Computed values

Within TASK, O vacancy with added N near the amorphous Al2O3/amorphous InGaZnO4 interface (0.6 Å into the amorphous Al2O3 from interface 1) (remark: one site in one model; a metastable level in HSE06; the defect moves or rebonds away from this site; includes a wider rearrangement of the stack; its depth differs with its charge; the same calculation in HSE06 missed its lab check) is found to have an ε(+3/+2) − E_VBM, a-InGaZnO4 of 1.02 eV.
Within DFT-r2SCAN, C on O's site with added H near the interface of amorphous SiO2 on amorphous InGaZnO4 (2.5 Å into the amorphous InGaZnO4 from interface 2) (remark: one site in one model; one charge is only metastable; the glass itself may hold the carrier; includes a wider rearrangement of the stack; an unsure charge correction; the same calculation in HSE06 missed its lab check) is found to have an ε(+3/+2) − E_VBM, a-InGaZnO4 of 2.05 eV.